Calculated properties

Task: estimate the LDA result for B₂NAs [P4̄m2] (+1% (110) biaxial strain).
Answer: calculated E_gap 0.0 eV

Q: What does PBE give for CaZnO₂ [P3m1]?
A: The heat of formation is -2.1 eV/atom.

Task: estimate the r2SCAN result for Y₂O₃ (yttrium(III) oxide) [P4₂/nnm].
Answer: structural energy difference relative to the P42/mcm form 140.7 meV/atom

Task: estimate the r2SCAN result for wurtzite tin monocarbide (wurtzite starting geometry).
Answer: structural energy difference relative to the P63mc form -1.25 meV/atom

Q: What does PET-OMAD-S (machine-learned potential) give for W₃TaO₈ [P2/m]?
A: The G_VRH is 126.5 GPa and the modulus of elasticity (Hill average) is 330.0 GPa.

Q: What does PET-OMAD-S (machine-learned potential) give for TaSi₄C₃Ge₂ [P3m1] (remark: doubtful: it includes the strain energy of another functional's geometry)?
A: The heat of formation is 0.1 eV/atom.

Q: What does PBEsol give for Cd₂InVO₆ [C2/m] (under uniaxial strain of +2% in the [001] direction)?
A: The cell length a is 9.388 Å, the b is 5.522 Å, the unit cell dimension c is 5.514 Å, the density is 6.909 g/cc, the average nearest-neighbour interatomic distance is 1.973 Å and the shortest In–X distance (X in the first shell) is 2.154 Å.

Task: estimate the r2SCAN result for CoPd3Ni2Si3 [P3m1].
Answer: density 7.618 g/cc, average nearest-neighbour interatomic distance 2.309 Å, cell length a 3.803 Å, unit cell dimension c 10.09 Å and average distance from the Pd site to its first coordination shell 2.652 Å

Task: estimate the PBE result for HfSi₂O₆ [C2/c] (remark: doubtful).
Answer: me* 1.07 mₑ

Q: What does HSE06@PBE give for Li7NbO6 [R3] (+3% biaxial strain in the (10-10) plane)?
A: The calculated E_gap is 5.8 eV.

Task: estimate the r2SCAN result for Au2In [P63/mmc] (at 15 GPa).
Answer: cell length a 4.634 Å, unit cell dimension c 5.586 Å, density 16.27 g/cc, average nearest-neighbour interatomic distance 2.715 Å, shortest In–X distance (X in the first shell) 2.675 Å and longest In bond length in the first coordination shell 3.018 Å

Task: estimate the LDA (VWN) result for FeS [P63mc] (remark: doubtful: it includes the strain energy of another functional's geometry).
Answer: structural energy difference relative to the P63/mmc form 83.25 meV/atom

Task: estimate the PBE result for TbRhSi₃ [I4mm] (-0.75% (001) biaxial strain).
Answer: calculated E_gap 0.0 eV

Task: estimate the rev-vdW-DF2 result for hexagonal boron nitride (under uniaxial strain of -2% in the [112̄0] direction).
Answer: me* 0.52 mₑ

Q: What does HSE06 give for ordered HgS₀.₅Te₀.₅ [P6₃mc]?
A: The calculated E_gap is 0.0 eV.

Q: What does PBE give for Ta3VC4 [C2/m] (on the lattice of Ta3NbC4)?
A: The electronic density of states near the Fermi level (within about 0.2 eV) is 0.450 states/eV per atom, the spin polarisation near the Fermi level is 2.40 % and the largest local spin magnetic moment μ_spin is 0.264 μ_B.